Calculated properties

compound; space group; case; theory; average volume per atom [Å3/atom]
AlAs₄GaIn₄Sb₂; P3m1; superlattice, 1/1 stacking; PET-MAD-S 1.6 (machine-learned potential); 28.7
InGaAsP; Pmm2; 3 + 3 superlattice; DFT (PBEsol); 24.3